HISS run on ZrCoNiSi2 (space group I-4m2) finished: electronic DOS in a window of about ±0.2 eV centered on the Fermi energy = 0.225 states/eV per atom, spin polarization around the Fermi energy = 15.95 %, Hill shear modulus = 109.0 GPa, E_VRH = 271.2 GPa, single-crystal elastic constant C11 = 300.9 GPa, single-crystal elastic constant C12 = 102.0 GPa
PBEsol run on ordered Pd4Sn0.5Ge0.5 (space group C2/m) finished: E_form = -0.3 eV per atom
r2SCAN run on Nb4N4SO3 (space group P1) finished: cell volume per atom = 12 A^3/atom
r2SCAN run on Ag2ScPd2 (space group C2/m) finished: electronic DOS in a window of about ±0.2 eV centered on the Fermi energy = 0.452 states/eV per atom